Computed values

[transition-state theory on RPBE with r²SCAN+rVV10's prefactor] a single Ag adatom on Ru(0001) (remark: the same calculation in r2SCAN+rVV10 missed its lab check on barriers; only a scale, as the barrier is under 3 kT): surface-diffusion hop rate per path, lowest-barrier direction, 25 °C = 1.3e+11 s⁻¹, surface-diffusion hop rate per path, lowest-barrier direction, 100 °C = 2.1e+11 s⁻¹, surface-diffusion hop rate per path, lowest-barrier direction, 250 °C = 3.4e+11 s⁻¹, surface-diffusion hop rate per path, lowest-barrier direction, 400 °C = 4.4e+11 s⁻¹
[transition-state theory on PBEsol with r²SCAN+rVV10's prefactor] Ir/W(110) (single adatom) (remark: the same calculation in r2SCAN+rVV10 missed its lab check on barriers): surface-diffusion hop rate per path, lowest-barrier direction, 25 °C = 0.00041 s⁻¹, surface-diffusion hop rate per path, lowest-barrier direction, 100 °C = 0.50 s⁻¹, surface-diffusion hop rate per path, lowest-barrier direction, 250 °C = 1700 s⁻¹, surface-diffusion hop rate per path, lowest-barrier direction, 400 °C = 150000 s⁻¹